* Fm-3m CaF2(110) on P21/c Ca3WO6(001): r2SCAN+rVV10 with HSE06 band edges valence band discontinuity ΔE_v (positive if higher in CaF2) -2.88 eV, conduction band discontinuity ΔE_c (positive if higher in CaF2) 1.99 eV
* Fm-3m LiBr(100)/Pbam Bi2Al4O9(010) junction: r2SCAN+rVV10 with HSE06 band edges valence band discontinuity ΔE_v (positive if higher in LiBr) 0.763 eV, conduction band discontinuity ΔE_c (positive if higher in LiBr) 3.04 eV
* R-3m Ba3As2O8(0001)/F-43m AlAs(110) junction: r2SCAN+rVV10 with HSE06 band edges valence band discontinuity ΔE_v (positive if higher in Ba3As2O8) -0.225 eV, conduction band discontinuity ΔE_c (positive if higher in Ba3As2O8) 4.06 eV
* P42/mnm MgF2(100)/Pmn21 Te2SO7(010) junction, fit 3: r2SCAN+rVV10 with HSE06 band edges valence band discontinuity ΔE_v (positive if higher in MgF2) -1.30 eV, conduction band discontinuity ΔE_c (positive if higher in MgF2) 3.51 eV
* Fm-3m BaO(100)/I4/mmm Bi2O2Se(112) junction: r2SCAN+rVV10 with HSE06 band edges valence band discontinuity ΔE_v (positive if higher in BaO) -0.858 eV, conduction band discontinuity ΔE_c (positive if higher in BaO) 1.42 eV
* I-42d CuInTe2(110) on Fm-3m Mg2Si(110): r2SCAN+rVV10 with HSE06 band edges valence band discontinuity ΔE_v (positive if higher in CuInTe2) -0.286 eV, conduction band discontinuity ΔE_c (positive if higher in CuInTe2) 0.00708 eV
* Fm-3m SrF2(110)/Pm-3m SrZrO3(100) junction, fit 4: r2SCAN+rVV10 with HSE06 band edges valence band discontinuity ΔE_v (positive if higher in SrF2) -3.99 eV, conduction band discontinuity ΔE_c (positive if higher in SrF2) 0.234 eV
* Pnma NdScO3(001)/Fd-3m ZnGa2O4(110) junction: r2SCAN+rVV10 with HSE06 band edges (remark: 4f levels left out) valence band discontinuity ΔE_v (positive if higher in NdScO3) 0.338 eV, conduction band discontinuity ΔE_c (positive if higher in NdScO3) 2.04 eV
* Fm-3m CaS(100)/R-3m RbErS2(10-11) junction, fit 2: r2SCAN+rVV10 with HSE06 band edges (remark: 4f levels left out) valence band discontinuity ΔE_v (positive if higher in CaS) 0.727 eV, conduction band discontinuity ΔE_c (positive if higher in CaS) 0.960 eV
* F-43m AlAs(110)/P-4m2 AlInAs2(112) [zincblende (110)] junction: r2SCAN+rVV10 with HSE06 band edges valence band discontinuity ΔE_v (positive if higher in AlAs) -0.507 eV, conduction band discontinuity ΔE_c (positive if higher in AlAs) 0.0745 eV
* Fm-3m MgO(100)/Pbcn Rh2S3(001) junction, fit 2: r2SCAN+rVV10 with HSE06 band edges valence band discontinuity ΔE_v (positive if higher in MgO) -0.612 eV, conduction band discontinuity ΔE_c (positive if higher in MgO) 4.94 eV
* I4/mmm Ba3In2O6(001)/P42/mnm TiO2(100) junction: r2SCAN+rVV10 with HSE06 band edges valence band discontinuity ΔE_v (positive if higher in Ba3In2O6) 0.579 eV, conduction band discontinuity ΔE_c (positive if higher in Ba3In2O6) -0.680 eV
* Fm-3m LiF(100) on P4/nmm SrHCl(001), fit 2: r2SCAN+rVV10 with HSE06 band edges valence band discontinuity ΔE_v (positive if higher in LiF) -2.61 eV, conduction band discontinuity ΔE_c (positive if higher in LiF) 4.20 eV
* Pnma LaGaO3(100)/Pnma LaRhO3(001) junction, fit 3: r2SCAN+rVV10 with HSE06 band edges valence band discontinuity ΔE_v (positive if higher in LaGaO3) -1.82 eV, conduction band discontinuity ΔE_c (positive if higher in LaGaO3) 1.54 eV
* Pm-3m BaSnO3(110)/F-43m CdS(110) junction: r2SCAN+rVV10 with HSE06 band edges valence band discontinuity ΔE_v (positive if higher in BaSnO3) -1.46 eV, conduction band discontinuity ΔE_c (positive if higher in BaSnO3) -0.988 eV
* P42/mnm ZnSb2O6(101)/R-3c Al2O3(01-12) junction: r2SCAN+rVV10 with HSE06 band edges valence band discontinuity ΔE_v (positive if higher in ZnSb2O6) 0.196 eV, conduction band discontinuity ΔE_c (positive if higher in ZnSb2O6) -5.19 eV
* F-43m ZnS(110)/P-43m Cu3NbSe4(110) junction: r2SCAN+rVV10 with HSE06 band edges valence band discontinuity ΔE_v (positive if higher in ZnS) -1.19 eV, conduction band discontinuity ΔE_c (positive if higher in ZnS) 0.0649 eV
* P-3m1 Mg3Sb2(10-11)/P3121 B2O3(01-11) junction: r2SCAN+rVV10 with HSE06 band edges valence band discontinuity ΔE_v (positive if higher in Mg3Sb2) 5.98 eV, conduction band discontinuity ΔE_c (positive if higher in Mg3Sb2) -2.02 eV
* F-43m CuI(110) on Pnma GeS(001): r2SCAN+rVV10 with HSE06 band edges valence band discontinuity ΔE_v (positive if higher in CuI) -0.213 eV, conduction band discontinuity ΔE_c (positive if higher in CuI) 0.654 eV
* Pna21 MgSiN2(010)/Fm-3m PbTe(100) junction: r2SCAN+rVV10 with HSE06 band edges valence band discontinuity ΔE_v (positive if higher in MgSiN2) -2.46 eV, conduction band discontinuity ΔE_c (positive if higher in MgSiN2) 2.74 eV
* Fm-3m MgO(100)/I-4 Cu2ZnGeTe4(001) junction: r2SCAN+rVV10 with HSE06 band edges valence band discontinuity ΔE_v (positive if higher in MgO) -2.50 eV, conduction band discontinuity ΔE_c (positive if higher in MgO) 3.80 eV
* Fm-3m KF(100)/Cmc21 K2S3(010) junction: r2SCAN+rVV10 with HSE06 band edges valence band discontinuity ΔE_v (positive if higher in KF) -4.17 eV, conduction band discontinuity ΔE_c (positive if higher in KF) 1.87 eV
* Fm-3m BaF2(110)/Fd-3m La2Hf2O7(110) junction: r2SCAN+rVV10 with HSE06 band edges valence band discontinuity ΔE_v (positive if higher in BaF2) -2.52 eV, conduction band discontinuity ΔE_c (positive if higher in BaF2) 0.413 eV
* P-3m1 MgCl2(0001)/P-3m1 Hf2N2S(0001) junction, fit 2: r2SCAN+rVV10 with HSE06 band edges valence band discontinuity ΔE_v (positive if higher in MgCl2) -3.09 eV, conduction band discontinuity ΔE_c (positive if higher in MgCl2) 2.16 eV
* F-43m GaAs(110)/Pm-3m CsPbF3(110) junction: r2SCAN+rVV10 with HSE06 band edges valence band discontinuity ΔE_v (positive if higher in GaAs) 1.43 eV, conduction band discontinuity ΔE_c (positive if higher in GaAs) -0.0276 eV
* P4/nmm SrHCl(001)/I4/mmm Rb2HgO2(001) junction: r2SCAN+rVV10 with HSE06 band edges valence band discontinuity ΔE_v (positive if higher in SrHCl) -2.61 eV, conduction band discontinuity ΔE_c (positive if higher in SrHCl) -0.958 eV
* Fm-3m LiF(100)/F-43m ScNiSb(110) junction, fit 3: r2SCAN+rVV10 with HSE06 band edges valence band discontinuity ΔE_v (positive if higher in LiF) -7.17 eV, conduction band discontinuity ΔE_c (positive if higher in LiF) 4.31 eV
* R-3c GaF3(10-14) on F-43m AlAs(110): r2SCAN+rVV10 with HSE06 band edges valence band discontinuity ΔE_v (positive if higher in GaF3) -5.97 eV, conduction band discontinuity ΔE_c (positive if higher in GaF3) -0.187 eV
* F-43m ZnTe(100)/R-3m CuCrO2(1-102) junction: r2SCAN+rVV10 with HSE06 band edges valence band discontinuity ΔE_v (positive if higher in ZnTe) 1.18 eV, conduction band discontinuity ΔE_c (positive if higher in ZnTe) -0.0480 eV
* Fm-3m RbBr(100)/P63/mmc K3As(0001) junction: r2SCAN+rVV10 with HSE06 band edges valence band discontinuity ΔE_v (positive if higher in RbBr) -3.97 eV, conduction band discontinuity ΔE_c (positive if higher in RbBr) 0.659 eV
* Fm-3m CaF2(110)/P4mm BaTiO3(100) junction, fit 2: r2SCAN+rVV10 with HSE06 band edges valence band discontinuity ΔE_v (positive if higher in CaF2) -2.48 eV, conduction band discontinuity ΔE_c (positive if higher in CaF2) 3.72 eV
* P-3m1 MgO2H2(0001)/Pn-3m SiC2N4(111) junction: r2SCAN+rVV10 with HSE06 band edges valence band discontinuity ΔE_v (positive if higher in MgO2H2) -1.01 eV, conduction band discontinuity ΔE_c (positive if higher in MgO2H2) -0.0345 eV